## Tl3CrSn2Se6 (space group C2/m)
r²SCAN+rVV10 results
calculated band gap: 0.00 eV

## GaIn2Sc8 (space group Immm)
r2SCAN results
calculated band gap: 0.00 eV